Calculated properties

formula & space group & method & remark & E_f [eV/atom] & observed \\
\hline
corundum-type Ti2O3 & R-3c & PBE & doubtful: it includes the strain energy of another functional's geometry & -2.89 & formation enthalpy = -1520.9 kJ/mol (β, 298 K) \\